Computed values

CaAlF5 (calcium pentafluoroaluminate) (space group Pnma) / r²SCAN / magnetic moment 0.00 μ_B/atom
Bi(HSeO3)(SeO3) (space group Cmc2_1) / r²SCAN+D4 / magnetic moment 0.00 μ_B/atom
Rb2LiInBr6 (space group Fm-3m) / r²SCAN+rVV10 / magnetic moment 0.00 μ_B/atom
CaBe2F6 (space group C2/c) / PBE / magnetic moment 0.00 μ_B/atom
Ce3Ga11 (space group Immm) / PBE / magnetic moment 0.19 μ_B/atom
WCl3 (tungsten(III) chloride) (space group R-3) / r²SCAN+rVV10 / magnetic moment 0.00 μ_B/atom
half-Heusler LiMgSb / r²SCAN / magnetic moment 0.00 μ_B/atom
CsNF6 (space group R-3m) / r²SCAN / magnetic moment 0.00 μ_B/atom